Simulation summary

r²SCAN run on rock-salt SiC (Fm-3m) finished: DOS within ~0.2 eV of EF = 0.113 states/eV per atom, total-energy difference E − E_P63mc = 834.1 meV atom⁻¹